- MnCoGe [P63/mmc], (10-10) surface, 3.5 Å film: HISS computed band-gap energy 0.00 eV
- Sn8Au2PdAg3 [#6]: PBEsol+DMFT computed band-gap energy 0.00 eV
- InSe3 [P1], sheet, 2 layers: HISS computed band-gap energy 1.97 eV
- PtSrAs, (11-20) slab, about 11 Å thick (on the ordered crystal's own axes), with Na for the outermost Sr: HSE computed band-gap energy 0.00 eV
- Nb6CN2, (10-10) slab, about 9 Å thick (on the ordered crystal's own axes): HSE computed band-gap energy 0.00 eV
- CdTlSb [#62]: HSE (remark: doubtful) computed band-gap energy 0.26 eV
- CaMgAgGa [F-43m], (110) surface, 12.2 Å film: r²SCAN computed band-gap energy 0.00 eV
- InTi2N [#160], (11-20) surface, 9.1 Å film: HSE computed band-gap energy 0.00 eV; vs experiment: bulk InTi2N (Cr2AlC type, P63/mmc): band gap = 0 eV (a metal, no gap)